DFT results

Formula; System; Method; Remark; Result
BH2OH(a) → BHOH(a) + H(a) on the Ru(0001) facet; -; harmonic transition-state theory on r²SCAN+rVV10//rev-vdW-DF2; "the same calculation in rev-vdW-DF2 missed its lab check on barriers; a bond is so stretched that an adsorbate may be little more than its pieces"; log10 of the backward rate constant in s⁻¹ (300 °C, per site at unit coverages) 9.8
conversion of surface-bound Al(CH3)3 and MoF6 into surface-bound Al(CH3)3F and MoF5 on Mo(321); -; harmonic transition-state theory on optB88-vdW//rev-vdW-DF2; "the same calculation in rev-vdW-DF2 missed its lab check on barriers; a bond is so stretched that an adsorbate may be little more than its pieces; only an estimate, as no saddle converged; a reactant or product has no intact minimum"; log10 of the backward rate constant in s⁻¹ (300 °C, per site at unit coverages) -1.8
the reaction BH* → B* + H* on Ir(211) precovered with 14.6 F per nm²; 1.09 nm² cell; harmonic transition-state theory on r²SCAN+rVV10//rev-vdW-DF2; "the same calculation in rev-vdW-DF2 missed its lab check on clean surfaces' barriers; the layer rearranges into a higher form than its reference, and a lower one may exist; an adsorbed state may be short-lived; the layer has a lower arrangement that the search missed; the layer rearranges into a lower form than its reference; the products may have a lower form, or attract"; log10 of the backward rate constant in s⁻¹ (300 °C, per site at unit coverages) 10.5
the reaction SiCl4* → SiCl3* + Cl* on Si-terminated NbSi2(10-12); -; harmonic transition-state theory on RPBE//rev-vdW-DF2; -; "log10 of the backward rate constant in s⁻¹ (300 °C, per site at unit coverages) 0.8; log10 of the reaction probability per collision from the gas (300 °C) -12.4"
step in which adsorbed Al(C2H5)2 and adsorbed RhF6 react to give adsorbed Al(C2H5)2F and adsorbed RhF5 on Al/Rh-terminated RhAl(110); -; harmonic transition-state theory on r²SCAN+rVV10//rev-vdW-DF2; "the same calculation in rev-vdW-DF2 missed its lab check on barriers; only an estimate, as no saddle converged"; log10 of the backward rate constant in s⁻¹ (300 °C, per site at unit coverages) -25.4
dissociation of adsorbed SiHCl3 into adsorbed SiCl3 and H on Co/Si-terminated CoSi(100) with 7.7 preadsorbed O atoms per nm²; 1.17 nm² surface supercell; harmonic transition-state theory on optB88-vdW//rev-vdW-DF2; "the same calculation in rev-vdW-DF2 missed its lab check on clean surfaces' barriers; the surface itself rearranges; the layer rearranges into a lower form than its reference; an adsorbed state may be short-lived; the layer has a lower arrangement that the search missed; counts from the reactant's rearranged layer; the barrier may be too low, as DFT didn't follow the whole path"; log10 of the backward rate constant in s⁻¹ (300 °C, per site at unit coverages) 0.4
the reaction Ti(N(CH3)2)2Cl2* + AlH3* → Ti(N(CH3)2)2Cl* + AlH3Cl* on Al-terminated γ-TiAl(110); -; harmonic transition-state theory on rev-vdW-DF2; "this method missed its lab check on barriers; a bond is so stretched that an adsorbate may be little more than its pieces; further bonds break past the saddle"; log10 of the backward rate constant in s⁻¹ (300 °C, per site at unit coverages) -0.1
SiH2Cl2* → SiH2Cl* + Cl* on Si-terminated C54-TiSi2(111) with 17.6 Ti/nm² preadsorbed; 1.36 nm² surface supercell; harmonic transition-state theory on optB88-vdW//rev-vdW-DF2; "the same calculation in rev-vdW-DF2 missed its lab check on clean surfaces' barriers; the program warned about an electronic state; an adsorbed state may be short-lived; no saddle, as the path falls straight to the products; may be too fast, as any rise to the separated fragments isn't counted; a reactant or product has no intact minimum; further bonds break past the saddle"; log10 of the backward rate constant in s⁻¹ (300 °C, per site at unit coverages) -22.9
reaction Mo(NH3)(Cp)* → Mo(Cp)* + NH3* on Mo/N-terminated β-Mo2N(001); -; harmonic transition-state theory on r²SCAN+rVV10//rev-vdW-DF2; "the same calculation in rev-vdW-DF2 missed its lab check on barriers; the program warned about an electronic state"; log10 of the backward rate constant in s⁻¹ (300 °C, per site at unit coverages) 5.8
surface reaction Si3H8* + Br* → SiH3SiH2SiH2* + HBr* on the Si-terminated Mo3Si(110) surface; -; harmonic transition-state theory on r²SCAN+rVV10//rev-vdW-DF2; "the same calculation in rev-vdW-DF2 missed its lab check on barriers; an adsorbate has partly split"; log10 of the backward rate constant in s⁻¹ (300 °C, per site at unit coverages) 10.5
H2O* + I* → HI* + OH* on Si-terminated RhSi(011) (MnP-type, b < a < c); -; harmonic transition-state theory on RPBE//rev-vdW-DF2; the saddle is mainly another motion than the bond's breaking; log10 of the backward rate constant in s⁻¹ (300 °C, per site at unit coverages) 11.7
the reaction SiI3N(C(CH3)(NCH3))(CH3)* → SiI2N(C(CH3)(NCH3))(CH3)* + I* on Si-terminated NiSi2(111); -; harmonic transition-state theory on optB88-vdW//rev-vdW-DF2; the same calculation in rev-vdW-DF2 missed its lab check on barriers; "log10 of the backward rate constant in s⁻¹ (300 °C, per site at unit coverages) -1.0; log10 of the reaction probability per collision from the gas (300 °C) -0.8"
reaction Ru(Me-amd)(CO)* → Ru(CO)* + Me-amd* on Al-terminated RuAl(100); Me-amd: N,N'-dimethylacetamidinate; harmonic transition-state theory on RPBE//rev-vdW-DF2; a lower minimum than the products' lies just after the saddle; log10 of the backward rate constant in s⁻¹ (300 °C, per site at unit coverages) 2.1
SiH2Cl2(a) → SiH2Cl(a) + Cl(a) on the Rh(111) facet; -; harmonic transition-state theory on RPBE//rev-vdW-DF2; "it probably has a faster way to split; only an estimate, as no saddle converged; a reactant or product has no intact minimum"; log10 of the backward rate constant in s⁻¹ (300 °C, per site at unit coverages) 3.1
the reaction Ir(CH3C(O)CHC(CH2)O)(CO)2* → Ir(CO)2* + CH3C(O)CHC(CH2)O* on Si-terminated IrSi(011) (axes b < a < c); -; harmonic transition-state theory on RPBE//rev-vdW-DF2; -; log10 of the backward rate constant in s⁻¹ (300 °C, per site at unit coverages) 2.5
cyclo[CH(SiI2)CHCHCHCH](ad) → Cp(ad) + SiI2(ad) on Ni2Si(100) (δ phase, Ni-terminated, b < a < c); -; harmonic transition-state theory on RPBE//rev-vdW-DF2; a bond is so stretched that an adsorbate may be little more than its pieces; log10 of the backward rate constant in s⁻¹ (300 °C, per site at unit coverages) 2.1
the reaction Ta(NH2)Br4* → Ta(HBr)(NH)Br3* on N-terminated ε-TaN(10-11); -; harmonic transition-state theory on optB88-vdW//rev-vdW-DF2; "the same calculation in rev-vdW-DF2 missed its lab check on barriers; only an estimate, as no saddle converged; a reactant or product has no intact minimum"; log10 of the backward rate constant in s⁻¹ (300 °C) 8.7
reaction SiH3I* → SiH2I* + H* on Ru/Si-terminated CsCl-type RuSi(110); -; harmonic transition-state theory on r²SCAN+rVV10//rev-vdW-DF2; "the same calculation in rev-vdW-DF2 missed its lab check on barriers; it probably has a faster way to split"; "log10 of the backward rate constant in s⁻¹ (300 °C, per site at unit coverages) 9.5; log10 of the reaction probability per collision from the gas (300 °C) 0.0"
bond scission in SiIN(CH3)2* yielding SiN(CH3)2* + I* on hexagonal MoSi2(10-11) terminated by Si atoms; -; harmonic transition-state theory on optB88-vdW//rev-vdW-DF2; "the same calculation in rev-vdW-DF2 missed its lab check on barriers; the surface itself rearranges; the saddle has no imaginary mode on a rigid slab"; log10 of the backward rate constant in s⁻¹ (300 °C, per site at unit coverages) 4.2
O3(a) → O2(a) + O(a) on the Ni(111) facet; -; harmonic transition-state theory on r²SCAN+rVV10//rev-vdW-DF2; "the same calculation in rev-vdW-DF2 missed its lab check on barriers; it probably has a faster way to split; no saddle, as the path falls straight to the products"; "log10 of the backward rate constant in s⁻¹ (300 °C, per site at unit coverages) -15.0; log10 of the reaction probability per collision from the gas (300 °C) 0.0"
reaction of adsorbed H2O with adsorbed O to give 2 adsorbed OH on Co(0001); -; harmonic transition-state theory on r²SCAN+rVV10//rev-vdW-DF2; the same calculation in rev-vdW-DF2 missed its lab check on barriers; log10 of the backward rate constant in s⁻¹ (300 °C, per site at unit coverages) 5.5
reaction CoCp(CO)2* → Co(cyclo[CCHCHCHCH])(CO)2* + H* on Si-terminated CoSi2(111) precovered with 1.3 Co(Cp) per nm²; 1.49 nm² surface supercell; harmonic transition-state theory on RPBE//rev-vdW-DF2; -; "log10 of the backward rate constant in s⁻¹ (300 °C, per site at unit coverages) 5.8; log10 of the reaction probability per collision from the gas (300 °C, if the layer doesn't block it) -17.7"
*HCHO → *HCO + *H on Al3Ta(110) (Al-terminated); -; harmonic transition-state theory on optB88-vdW//rev-vdW-DF2; "the same calculation in rev-vdW-DF2 missed its lab check on barriers; a lower minimum than the products' lies just after the saddle"; log10 of the backward rate constant in s⁻¹ (300 °C, per site at unit coverages) 11.8
CO2_ad → CO_ad + O_ad on PtSi (011) (Si-terminated, axes b < a < c); -; harmonic transition-state theory on r²SCAN+rVV10//rev-vdW-DF2; "the same calculation in rev-vdW-DF2 missed its lab check on barriers; the surface itself rearranges"; log10 of the backward rate constant in s⁻¹ (300 °C, per site at unit coverages) 11.1